{"compound": "bare Si(001)-(2×1) surface with rebonded SB steps", "system": "reaction SiH2(g) → SiH2* (addition to dangling bonds; the Si atom bridges the two sites) at two neighbouring rebonded atoms at a step's foot (bare Si and bare Si), 4.73 nm² cell", "method": "r2SCAN+rVV10", "remark": "a structure isn't fully relaxed; the steps were kept buckled, though a level form with spins is lower in some methods", "newly formed Si–Si bond length in the product (shorter of two) [angstrom]": 2.41, "length after reaction of the longer of the two Si-Si bonds formed [angstrom]": 2.41}
{"compound": "clean (2×1)-reconstructed Si0.25Ge0.75(001)", "system": "reaction Si2H6(g) → Si2H5* + H* (dissociative adsorption) at the two atoms of one dimer (bare Si and bare Si), 2.51 nm² cell", "method": "r2SCAN+rVV10", "remark": "one random arrangement of the alloy", "r(Si-Si), bond formed, in the product geometry [angstrom]": 2.34, "H-Si internuclear distance across the new bond in the optimized product structure [angstrom]": 1.49}
{"compound": "Si(001) 2×1 surface, H-terminated away from the reaction site, with one Ga atom in the nearest top-layer site of the same kind not bonded to the reaction site", "system": "reaction SiH2Cl2(g) → SiH2Cl* + Cl* (dissociative adsorption) at the two atoms of one dimer (bare Si and bare Si), no H on Ga, 2.36 nm² cell", "method": "r2SCAN+rVV10", "r(Si-Si), bond formed, in the product geometry [angstrom]": 2.33, "Cl-Si internuclear distance across the new bond in the optimized product structure [angstrom]": 2.09}
{"compound": "clean Si0.5Ge0.5(001)-(2×1) strained to Si (−2.0%)", "system": "reaction SiH3CH3(g) → SiH2CH3* + H* (dissociative adsorption; SiH2CH3 goes to the Si atom and H to the Ge atom) at the two atoms of one dimer (bare Si and bare Ge), 2.36 nm² cell", "method": "r2SCAN+rVV10", "remark": "one random arrangement of the alloy", "r(Si-Si), bond formed, in the product geometry [angstrom]": 2.34, "H-Ge internuclear distance across the new bond in the optimized product structure [angstrom]": 1.54}